* tetragonal InSe (space group I4/mmm): r2SCAN+rVV10 volume 24.7 Å³ per atom